Calculated properties

Task: estimate the PBE0-D3(BJ)/SMD//B3LYP-D4 with no outer waters result for the aqueous conversion of [MoCl2(OH)4]²⁻ (octahedral, triplet) to [MoOCl2(OH)2]²⁻ (trigonal bipyramidal, triplet) (balanced by liquid water) (remark: not checked against measurements).
Answer: standard free energy change ΔG° at 25 °C 8.1 kJ/mol